Simulation summary

formula	symmetry	method	remark	result
HfNi3Ga2	P63/mmc, #194	r²SCAN	-	elastic constant (C11) 291 GPa; elastic constant (C12) 140 GPa; elastic constant (C13) 112 GPa; elastic constant (C33) 263 GPa; elastic constant (C44) 64.2 GPa
C12H22ClNO4	P21, #4	r²SCAN+rVV10	-	elastic constant (C46) -0.6 GPa
TiGeMoO6	P-31c	r²SCAN+U	-	elastic constant (C11) 393 GPa; elastic constant (C12) 204 GPa; elastic constant (C13) 167 GPa; elastic constant (C33) 306 GPa; elastic constant (C44) 73.4 GPa; elastic constant (C15) -17.6 GPa
BaRhCu2	R3m, #160	r²SCAN	-	elastic constant (C11) 154 GPa; elastic constant (C12) 62.0 GPa; elastic constant (C13) 22.0 GPa; elastic constant (C33) 112 GPa; elastic constant (C44) 7.4 GPa; elastic constant (C14) 2.0 GPa
Y8GeAs3Se4	R-3m, #166	r²SCAN	-	elastic constant (C11) 148 GPa; elastic constant (C12) 39.7 GPa; elastic constant (C13) 52.5 GPa; elastic constant (C33) 127 GPa; elastic constant (C44) 66.2 GPa; elastic constant (C14) -19.2 GPa
BaSn(PO4)2	C2/m, #12	r²SCAN	-	elastic constant (C11) 93.0 GPa; elastic constant (C12) 50.5 GPa; elastic constant (C13) 23.7 GPa; elastic constant (C22) 210 GPa; elastic constant (C23) 62.9 GPa; elastic constant (C33) 130 GPa
Cr2HfS4	C2/m	r²SCAN	-	elastic constant (C46) -7.0 GPa
CsCl-type ScAg	-	r²SCAN	-	elastic constant (C11) 116 GPa; elastic constant (C12) 75.9 GPa; elastic constant (C44) 47.8 GPa
WCo2Pt	I-4m2	r²SCAN	-	elastic constant (C11) 318 GPa; elastic constant (C12) 221 GPa; elastic constant (C13) 194 GPa; elastic constant (C33) 446 GPa; elastic constant (C44) 163 GPa; elastic constant (C66) 181 GPa
ordered HfIn0.8Al0.2	P4/mmm, #123	r²SCAN	-	elastic constant (C11) 197 GPa; elastic constant (C12) 62.8 GPa; elastic constant (C13) 71.9 GPa; elastic constant (C33) 170 GPa; elastic constant (C44) 83.3 GPa; elastic constant (C66) 39.6 GPa
ScPt9In2	P4/mmm, #123	r²SCAN	-	elastic constant (C11) 299 GPa; elastic constant (C12) 179 GPa; elastic constant (C13) 180 GPa; elastic constant (C33) 295 GPa; elastic constant (C44) 92.5 GPa; elastic constant (C66) 95.4 GPa
HfTi4N6	Cmcm, #63	r²SCAN	-	elastic constant (C44) 142 GPa; elastic constant (C55) 156 GPa; elastic constant (C66) 206 GPa
Y3Ni2Si4	C2/m, #12	r²SCAN	-	elastic constant (C11) 177 GPa; elastic constant (C12) 81.9 GPa; elastic constant (C13) 60.4 GPa; elastic constant (C22) 206 GPa; elastic constant (C23) 82.5 GPa; elastic constant (C33) 193 GPa
Y4Au3Zn	Pmm2, #25	r²SCAN	elastically unstable	elastic constant (C44) 35.9 GPa; elastic constant (C55) -9.3 GPa; elastic constant (C66) 41.8 GPa
Mg2Al4Si5O18	Cccm, #66	r²SCAN	-	elastic constant (C11) 212 GPa; elastic constant (C12) 97.6 GPa; elastic constant (C13) 98.1 GPa; elastic constant (C22) 218 GPa; elastic constant (C23) 93.2 GPa; elastic constant (C33) 190 GPa
HoAlGe	Cmcm	r²SCAN	-	elastic constant (C11) 178 GPa; elastic constant (C12) 62.5 GPa; elastic constant (C13) 33.5 GPa; elastic constant (C22) 157 GPa; elastic constant (C23) 41.4 GPa; elastic constant (C33) 210 GPa